crystal	case	method	remark	result
gaseous MgCp(SiH3)	name: (cyclopentadienyl)(silyl)magnesium	ωB97M-V without VV10//ωB97X-D3(BJ)	not checked against measurements	mean static electronic polarizability 16.8 Å³
bare W(110) surface	C atom (in CF; bonded to F, and to 4 W of the surface) of reacted CF3 (split into CF (on W) and 2 × F (on W)), coverage 0.88 per nm²	PBEsol ΔSCF on r2SCAN+rVV10 geometries	its lab check passed, but had no case like this; other products may be lower	core-level C 1s binding energy (from the Fermi level, calibrated to one measured line) 284.81 eV